DFT results

strontium calcium niobium oxide (SrCa2Nb3O9) in P-3m1, No. 164 | optPBE-vdW (remark: doubtful: the cell and its end members may not have kept one structure) | mixing energy relative to SrNbO3 and CaNbO3 in the Pm-3m structure 0.503 meV/atom